rev-vdW-DF2//r2SCAN+rVV10 run on O3/Ge(100)-(2×1) with SH and H on opposite ends of each dimer and every SH on the same side of the row, undissociated, 0.78 molecules/nm² (remark: not checked against measurements; at best metastable, as a reacted form is lower in r2SCAN+rVV10; a bond of the surface opens) finished: E_ads (negative for stable adsorption) = -1.22 eV
rev-vdW-DF2 run on (CH3)3CNH2 adsorbed on Mo(110) precovered with 2.3 (EtCp) per nm², 1.75 nm² cell (remark: this method missed its lab check on clean surfaces) finished: adsorption energy (negative values indicate binding) = -0.74 eV
ωB97M-V//r2SCAN+rVV10 run on Hf(NMe2)4 adsorbed on GaN(10-10), with one OH on each top Ga and one H on each top N, undissociated, 1.01 molecules/nm² (remark: not checked against measurements; at best metastable, as a reacted form is lower in r2SCAN+rVV10) finished: E_ads (negative for stable adsorption) = -1.52 eV
optB88-vdW//rev-vdW-DF2 run on Si-terminated Mo3Si(110) with 7.4 Br per nm² preadsorbed plus a further adsorbed Br atom, lateral cell area: 1.35 nm² (remark: the same calculation in rev-vdW-DF2 missed its lab check on clean surfaces) finished: adsorption energy (negative values indicate binding) = -1.81 eV, change in adsorption energy relative to the clean surface (positive = weaker binding) = 1.12 eV
rev-vdW-DF2 run on HCOOH adsorbed on Ru(0001) with an F precoverage of 11.8 nm⁻², lateral cell area: 1.02 nm² (remark: this method missed its lab check on clean surfaces) finished: adsorption energy (negative values indicate binding) = -1.35 eV, change in adsorption energy relative to the clean surface (positive = weaker binding) = -0.51 eV
r2SCAN+rVV10//rev-vdW-DF2 run on (CH3)2NNH2 adsorbed on a (111) rhodium surface already carrying 1.9 ethylcyclopentadienyl ligands per square nanometer, lateral cell area: 1.57 nm² (remark: the same calculation in rev-vdW-DF2 missed its lab check on clean surfaces; the slab's lower magnetic state isn't used) finished: adsorption energy (negative values indicate binding) = -1.36 eV
RPBE-D3//r2SCAN+rVV10 run on CF4 on hydroxylated monoclinic HfO2(001) with 7.6 bridging OH per nm², undissociated, 0.95 molecules/nm² (remark: not checked against measurements) finished: E_ads (negative for stable adsorption) = -0.16 eV
ωB97M-V//r2SCAN+rVV10 run on CF4 on fluorinated anatase TiO2(101) (5.2 terminal and 5.2 bridging F per nm²), undissociated, 0.86 molecules/nm² (remark: not checked against measurements) finished: E_ads (negative for stable adsorption) = -0.21 eV